First-principles data

fergusonite lutetium orthotantalate [C2/c], -1.6% (001) biaxial strain
functional: r2SCAN
E_strained − E_unstrained: 5.301 meV atom⁻¹
average in-plane stress (tensile positive): -4.602 GPa